DFT results

Crystal, Symmetry, Functional, Result
K3Tl3CrBr8, C2/m, r2SCAN+U+rVV10, mean atomic volume 36.5 Å3/atom
Ba₂IrO₄, P4/mmm, r2SCAN meta-GGA, magnitude of the Ir spin magnetic moment with spin-orbit coupling 1.11 μB; magnitude of the O spin magnetic moment with spin-orbit coupling 0.26 μB